{"formula": "TiVC2", "sg": "P4/mmm", "case": "(110) surface, 8.4 Å film", "xc": "r2SCAN", "γ_surf [J m⁻²]": 1.4}